Computed values

VTiY2O6 (P21/c); r²SCAN+U; vibrational free energy at 50 K: 64 meV atom⁻¹; vibrational free energy at 100 K: 63 meV atom⁻¹; vibrational free energy at 200 K: 55 meV atom⁻¹; vibrational free energy at 298 K: 39 meV atom⁻¹; vibrational free energy at 600 K: -45 meV atom⁻¹; vibrational free energy at 1000 K: -212 meV atom⁻¹
Pr3AsS5Cl2 (Cc); r2SCAN meta-GGA; vibrational free energy at 50 K: 33 meV atom⁻¹; vibrational free energy at 100 K: 29 meV atom⁻¹; vibrational free energy at 200 K: 10 meV atom⁻¹; vibrational free energy at 298 K: -20 meV atom⁻¹; vibrational free energy at 600 K: -153 meV atom⁻¹; vibrational free energy at 1000 K: -389 meV atom⁻¹
Ag2SeO4 (I-42m); r2SCAN meta-GGA; vibrational free energy at 50 K: 55 meV atom⁻¹; vibrational free energy at 100 K: 50 meV atom⁻¹; vibrational free energy at 200 K: 31 meV atom⁻¹; vibrational free energy at 298 K: 3 meV atom⁻¹; vibrational free energy at 600 K: -120 meV atom⁻¹; vibrational free energy at 1000 K: -339 meV atom⁻¹
1T-SnSe2 (P-3m1); r²SCAN+rVV10; vibrational free energy at 50 K: 25 meV atom⁻¹; vibrational free energy at 100 K: 20 meV atom⁻¹; vibrational free energy at 200 K: -4 meV atom⁻¹; vibrational free energy at 298 K: -38 meV atom⁻¹; vibrational free energy at 600 K: -188 meV atom⁻¹; vibrational free energy at 1000 K: -445 meV atom⁻¹